DFT results

| Formula | Case | Method | Remark | Specific resistance added to the clean boundary's [fΩ m²] | Specific resistance [fΩ m²] | Mean electron reflection probability [%] | Landauer conductance per area [×10¹⁵ S/m²] |
|---|---|---|---|---|---|---|---|
| O at the Σ = 9 (114)[1-10] symmetric tilt grain boundary in bcc Mo | interstitial dopant, areal concentration 1.19×10¹⁸ m⁻² | PBEsol + Landauer transport | the same calculation in r2SCAN missed its lab check on pure metals' clean boundaries | 0.072 | 0.914 | 53.7 | 0.5876 |